DFT results

ωB97X-D3(BJ) predicts that the gas-phase reaction Pt(CH$_{3}$O)(CH$_{3}$)(CO)$_{2}$ + CH$_{3}$OH → Pt(CH$_{3}$O)$_{2}$(CO)$_{2}$ + CH$_{4}$ has a Pt-C distance (reacting bond in the first reactant) of 2.06 Å, a Pt-C Mayer bond order (reacting bond in the first reactant) of 0.91, a Hirshfeld charge on the Pt in the first reactant of 0.33 e, a H-O distance (reacting bond in the second reactant) of 0.96 Å and a H-O Mayer bond order (reacting bond in the second reactant) of 0.98.
ωB97X-D3(BJ) predicts that the gas-phase ligand exchange Pt(CH3)3Cp + Zn(C2H5)2 → Pt(C2H5)(CH3)2Cp + Zn(C2H5)(CH3) has a Pt-C distance (reacting bond in the first reactant) of 2.05 Å, a Pt-C Mayer bond order (reacting bond in the first reactant) of 0.94, a Hirshfeld charge on the Pt in the first reactant of 0.49 e, a Zn-C distance (reacting bond in the second reactant) of 1.96 Å, a Zn-C Mayer bond order (reacting bond in the second reactant) of 0.97 and a Hirshfeld charge on the Zn in the second reactant of 0.48 e.